Compound	Symmetry	Method	Color coordinate L*	a*	CIE 1976 b* coordinate	C* (CIELAB color)
Ca2Pd4Bi3	Cmce	r²SCAN	76	4	5	6
Y4PtGa12	Im-3m	r²SCAN	82	1	-1	1